Crystal	Symmetry	Case	Theory	Remark	Result
Ba2SrTi3O9	Cmm2	(110) surface, ending in half a plane of SrO over TiO2	DFT-r2SCAN	-	tensile surface stress averaged over directions -0.5 N/m
zinc-blende CdTe	F-43m	Cu on Cd's site, in the growth that favours it most	r²SCAN+rVV10 with HSE06 band edges	further charges may be stable	formation energy with Fermi level at valence band top (charge 0) 0.57 eV; formation energy with Fermi level at valence band top (charge -1) 1.09 eV